crystal & space group & case & functional & remark & result \\
\hline
wurtzite gallium mononitride & P6$_3$mc, no. 186 & Be$_\text{Ga}$–V$_\text{Ga}$ complex, q = -2, S = 1, approximate C1 symmetry & PBEsol on HSE06 geometries & - & combined contribution of all beryllium atoms to the net spin magnetisation 0.00 electrons; combined contribution of all gallium atoms to the net spin magnetisation 0.02 electrons; combined contribution of all nitrogen atoms to the net spin magnetisation 1.99 electrons \\
baddeleyite (zirconium(IV) oxide) & - & point defect Be$_\text{Zr}$, -1 charge state, S = 1/2, symmetry close to C1 & DD-PBE0 on HSE06 geometries & this charge is never the stable one & combined contribution of all beryllium atoms to the net spin magnetisation 0.00 electrons; combined contribution of all oxygen atoms to the net spin magnetisation 1.03 electrons; combined contribution of all zirconium atoms to the net spin magnetisation -0.03 electrons \\